Compound & Symmetry & Case & Method & Remark & Result \\
\hline
reaction Ru(EtCp)(dmpd)* → Ru(EtCp)* + dmpd* on Ru(0001) precovered with 1.3 dmpd per nm² & - & 1.59 nm² cell, dmpd: 2,4-dimethylpentadienyl & optB88-vdW//rev-vdW-DF2 & the same calculation in rev-vdW-DF2 missed its lab check on clean surfaces' barriers; only an estimate, as no saddle converged; it binds differently on the clean surface; the clean surface's value is doubtful & TS energy shift, covered minus clean surface, gas-referenced 0.52 eV \\
scission of surface-bound CNH into surface-bound NH and a carbon adatom on the Si termination of TaSi₂(101̄2) & - & - & harmonic transition-state theory on r2SCAN+rVV10//rev-vdW-DF2 & the same calculation in rev-vdW-DF2 missed its lab check on barriers; the barrier may be far too high, as the path may not begin at the reactant's lowest pose & log10 k_f(200 °C) in s⁻¹ 0.9; log10 k_f(300 °C) in s⁻¹ 3.1; log10 k_f(400 °C) in s⁻¹ 4.7 \\
amorphous Si3N4 with 4.3 NH2 and 4.3 NH per nm², carrying the product of Ru(dmbd)(CO)3 → Ru(dmbd)(CO)2* + CO & - & H2 adsorbed, surface cell area 1.16 nm² & r2SCAN+rVV10 & one patch of a glass that a learned potential made; the slab has a lower form & shortest adsorbate–surface H–Si distance (H of the adsorbate, Si of the surface) 3.06 Å; net QTAIM (Bader) charge of the adsorbed species -0.01 e \\
amorphous InGaZnO4 & - & O atom (bonded to 1 In, 2 Ga and 1 Zn; 3.64 Å from the defect) at interstitial H (charge -1; as a hydroxyl; nearest metals Ga at 2.5 Å, In at 2.7 Å, In at 2.9 Å, In at 2.9 Å and Zn at 3.0 Å) & HSE06 on r2SCAN geometries & such values missed their lab check; a learned potential made the glass; it may ionize in a larger cell; metals trap two of the electrons, and in HSE06 such forms are almost never as stable as charge +1; includes a lasting rearrangement of the glass & nuclear quadrupole coupling constant C_Q of ¹⁷O 3.56 MHz \\
Si₂N₂O & - & O primary knock-on atom (PKA), single 10.9 eV recoil event, 200-atom sinoite supercell with a > b > c at 0 K, struck atom 2-fold coordinated by Si, momentum along [-0.25 0.08 -1], at 75° to the direction of a bonded atom, initial line of flight passing 0.5 Å from the Si atom 4.8 Å ahead & r2SCAN molecular dynamics & - & time to peak potential energy 54.5 fs; PKA displacement at the potential energy maximum 2.55 Å; minimum N–N distance reached in the cell 2.63 Å; N–O distance of closest approach in the simulation cell 1.38 Å; N–Si distance of closest approach in the simulation cell 1.65 Å; minimum O–O distance reached in the cell 2.25 Å \\
NH₃-aided aqueous reaction of water with the SiO₂ model cluster Si(OH)F₂-OSiH₃ that breaks the Si–O bond & - & associative pathway, 3 additional explicit waters, etchant concentration 1 mol/L & r2SCAN-D4/SMD//B3LYP-D4 & this method missed its lab check & overall free-energy barrier ΔG‡ (25 °C, largest climb from the reactants or any earlier minimum) 52.2 kJ mol⁻¹; log10 k (Eyring, per bond, k in s⁻¹, 25 °C, 1 M etchant) 3.6 \\
Ir(PF3)4 adsorbed on Al/Ir-terminated IrAl(110) & - & - & rev-vdW-DF2 & this method missed its lab check; some starts fell apart, so it may be short-lived & energy of formation from Ir(s), HF(g), PH₃(g) and H₂(g) -8.76 eV \\
(2̄12) TB in monoclinic HfO₂ & - & - & HSE & not checked against measurements; the cut leaves faces that lie above the crystal's plain ones; may depend on the cell's size & interfacial work of separation 1.80 J m-2 \\
germanium substituting for aluminum at the 180-degree domain wall on (101̄0) in wurtzite AlN & - & inversion domain boundary of zigzag IDB* type, charge state +1, wall area per defect 93 Å², wall advancing as a flat plane & LDA on r2SCAN+rVV10 geometries & not checked against measurements; uncorrected for its images' field, which can attract the wall & barrier to the wall stepping through the defect in the more favourable direction 3.181 eV; E_a for the wall step through the defect, harder direction 3.310 eV; overall energy barrier for the domain wall to pass the defect, easier direction 3.295 eV; overall activation energy for the domain wall to cross the defect, harder direction 3.310 eV \\
H-terminated Si(100)-(2×1), one H per surface dimer atom & - & HfCl4 adsorbed on a full inhibitor layer of butylphosphonic acid (bound by BuPO3H2 + H* → PC4H10O3* + H2; 5.1 per nm²), less one molecule per cell,, 1.18 nm² supercell, gas pressure 10 Pa & transition-state theory on optB88-vdW//r2SCAN+rVV10 & not checked against measurements; with estimated vibrations & log10(equilibrium coverage) of the molecularly adsorbed species at 250 °C, as a fraction of sites and with reactions neglected -3.0 \\
S vacancy in freestanding monolayer GaS & - & - & HSE & not checked against measurements & neutral formation energy referenced to α-S 3.03 eV; neutral-state formation energy at the Ga-rich chemical potential limit 1.48 eV; neutral-state formation energy at the S-rich chemical potential limit 3.03 eV \\
wurtzite-structure (B4) CoO(0001) with 5.7 bridging OH per nm², standing in for the native oxide of cobalt & - & inhibitor layer of butanethiol (bound by BuSH + OH* → C4H9S* + H2O), supercell area 1.40 nm², surface density 0.7 molecules per nm² & r2SCAN+rVV10 & - & highest occupied level of the slab relative to vacuum -4.11 eV; E_CBM − E_vac of the slab -3.16 eV \\
reaction Mo((CH3)3CN)2(N(CH3)2)2* → Mo((CH3)3CN)2(N(CH3)2)* + N(CH3)2* on Mo(110) precovered with 1.7 N(CH3)2 per nm² & - & supercell area of 1.75 nm² & harmonic transition-state theory on rev-vdW-DF2 & this method missed its lab check on clean surfaces' barriers; may be too fast, as any rise to the separated fragments isn't counted & log10 k_f(200 °C) in s⁻¹ 11.2; log10 k_f(300 °C) in s⁻¹ 11.5; log10 k_f(400 °C) in s⁻¹ 11.8; log10 of the reactive sticking probability at 300 °C, assuming no blocking by the layer 0.0 \\
Fe on Ga's site with added H near the interface of amorphous Al2O3 on amorphous InGaZnO4 & - & 2.3 Å into the amorphous InGaZnO4 from interface 1 & HSE & one site in one model; includes a wider rearrangement of the stack; not checked against measurements & E_b (positive if bound) vs. interstitial H 4.7 Å into amorphous InGaZnO₄, E_F at the valence band maximum of amorphous InGaZnO₄ -0.32 eV; E_b(H) referenced to H interstitial 4.7 Å inside a-InGaZnO₄, bound > 0, E_F = midgap of a-InGaZnO₄ 0.28 eV; E_B, positive when bound, relative to interstitial H 4.7 Å deep in amorphous InGaZnO₄, E_F = E_CBM of amorphous InGaZnO₄ 0.28 eV \\
alpha-quartz SiO2 & P3221 & vacancy of Si next to interstitial H, charge -1, C1 symmetry, local vibrational mode: the 2nd highest of 3, in a phonon gap & r²SCAN & may depend on the cell's size and k-points & mode kinetic energy fraction on O at 1.06 Å from the defect's H 0.20; mode kinetic energy fraction on the defect H 0.17; fractional contribution to the mode kinetic energy from an O atom in the neighbourhood of the defect 0.15; fraction of the mode's kinetic energy on a nearby Si atom (larger contribution of 2 such atoms) 0.13; modal KE fraction (nearby Si, lower value of 2) 0.08 \\
W(110) (clean surface) & - & NH3 adsorbed on a full inhibitor layer of acetic acid (bound by AcOH → C2H3O2* + ½ H2; 7.4 per nm²), surface cell area 1.48 nm² & transition-state theory on rev-vdW-DF2//r2SCAN+rVV10 & r2SCAN+rVV10 missed its lab check on layers' densities and losses & activation energy of non-dissociative desorption at 250 °C (Arrhenius) 0.05 eV; log10 of the molecular desorption rate constant in s⁻¹ at 150 °C 12.8; log10 of the molecular desorption rate constant in s⁻¹ at 250 °C 12.9; log10 of the molecular desorption rate constant in s⁻¹ at 350 °C 13.0; log10 of the molecular desorption rate constant in s⁻¹ at 450 °C 13.0 \\
baddeleyite (ZrO₂) & - & S-on-O substitution, O site type: 3 × Zr at mean 2.09 Å, spin polarization 1 μB at q = +1 and 0 μB at q = 0 & HSE & it has rearranged away from the named sites; one charge is never the lowest (negative U) & configuration-coordinate difference ΔQ between the q = +1 and q = 0 equilibrium geometries 2.83 amu^½ Å; largest atomic displacement between the +1 and 0 charge states 0.37 Å \\
3C-SiC & - & Si interstitial, lowest-energy configuration for each charge state & HSE & not checked against measurements & formation energy relative to the unstrained crystal at -1.5% hydrostatic volume strain, charge +4, Fermi energy at the valence band edge 212 meV; formation energy relative to the unstrained crystal at +1.5% hydrostatic volume strain, charge +4, Fermi energy at the valence band edge -205 meV; change in defect formation energy at -2% biaxial strain in the (001) plane, most favorable orientation, charge state +4, Fermi level at the VBM 725 meV; change in defect formation energy at +2% biaxial strain in the (001) plane, most favorable orientation, charge state +4, Fermi level at the VBM 249 meV; strain-induced shift in formation energy for the lowest-energy defect orientation, uniaxial stress along [110], -1% strain, q = +4, E_F = E_VBM 375 meV; strain-induced shift in formation energy for the lowest-energy defect orientation, uniaxial stress along [110], +1% strain, q = +4, E_F = E_VBM 64 meV \\
gas-phase dissociative electron attachment e⁻ + ZrCl(OMe)2 → Zr(OMe)2 + Cl⁻ & - & - & CCSD(T)//ωB97X-D3(BJ) & not checked against measurements; a ground state's spin is unsure & 0 K thermochemical limit for the reaction 1.90 eV \\
the aqueous cleavage of the Si-Si bond of Si(SiH3)(OH)2-SiH3 (a cluster model of silicon) by HO2⁻ (keeping its O-O bond) & - & 3 further explicit waters, etchant at 1 mol/L, associative path & ωB97M-V/C-PCM//B3LYP-D4 & this method missed its lab check & Gibbs free energy of association of the separated reactants into the reactant complex at 25 °C -20.2 kJ mol⁻¹; G_rel of the 1st TS (forming Si–O bond, 25 °C, zero at separated reactants) 8.2 kJ mol⁻¹; Gibbs free energy of the intermediate (adduct) relative to the separated reactants at 25 °C -16.9 kJ mol⁻¹; Gibbs free energy of TS2 (Si–Si cleavage and H transfer) relative to the separated reactants at 25 °C 2.2 kJ mol⁻¹; free energy of the product complex with respect to the isolated reactants at 25 °C -116.2 kJ mol⁻¹ \\
Si₂H₆ on clean Pt(111) & - & coverage 0.94 per nm², reacted: split into 2 × SiH (on Pt) and 4 × H (on Pt), 4 Si-H and 1 Si-Si bonds opened & r2SCAN+rVV10 & - & ΔΦ -0.90 eV \\
TiB₂ (titanium boride) & P6/mmm, No. 191 & - & r²SCAN & - & unrelaxed bulk modulus (homogeneous strain, fixed internal coordinates) 262 GPa \\
hydrolysis of the Si–N bond in the SiCN cluster model Si(CH₃)(OH)₂-NHSiH₃ by H2O in aqueous solution & - & pure water, 3 explicit water molecules added, via the associative pathway & ωB97M-V/SMD//B3LYP-D4 & this method missed its lab check; in ωB97M-V/SMD it lies below a neighboring minimum, so is no barrier from that side & Gibbs energy of activation for TS1 measured from the separated reactants (Si-O formation and H transfer, 25 °C) 97.3 kJ mol⁻¹; ΔG(separated reactants → TS2) for Si–N bond cleavage with 2 transfers of H at 25 °C 96.6 kJ mol⁻¹ \\
tetragonal (P42/nmc) HfO2 with Y on 12.5% of the cation sites and compensating vacancies on 3.12% of the O sites & - & clamped to the polar phase's (111) plane at +2% biaxial strain, in its own lowest orientation, one quasi-random Hf28Y4O62 cell & r2SCAN+rVV10 & this method missed its lab check; the tetragonal cell is distorted, and is tetragonal only on average & ε_r^S (static, mean) 34.0; clamped out-of-plane static dielectric constant, with the fourfold axis tilted about 55° from the normal 26.0; lowest principal static κ at fixed strain 24.6; middle principal static relative permittivity at fixed strain 31.0; maximum principal value of the clamped static dielectric tensor (constant strain) 46.2 \\